Computed values

With r²SCAN, we obtain for SiO2 (space group C2/c) (temperature: 300) a Γ_4ph/Γ_total of heat-carrying phonons at 300 K (r2SCAN, BTE) of 16.0 % and a Λ at κ_cum/κ_L = 0.5 (r2SCAN phonon BTE, 300 K) of 88.8 nm.